r2SCAN+rVV10 predicts that the ligand transfer Cl* + SiI(CH3)3 → I* + SiCl(CH3)3, which hands I to a top Cu atom (originally bonded to 3 Cl) on CuCl(110) slab (A = 1.60 nm² per surface cell) (remark: the whole slab distorted, so it may not be the real surface) has a I-Cu distance at the transition state (a bond that the reaction forms) of 2.55 Å, a Si-Cl distance at the transition state (a bond that the reaction forms) of 2.70 Å, a Si-I distance at the transition state (a bond that the reaction breaks) of 3.07 Å, a Cl-Cu distance at the transition state (a bond that the reaction breaks) of 2.57 Å and a lower bound on the transition state's imaginary frequency of 102 cm-1.